DFT (r2SCAN) gives the (110) surface of Ca2Ni3O8 [C2/m] (5.0 Å film) a surface energy of 1.21 J/m2.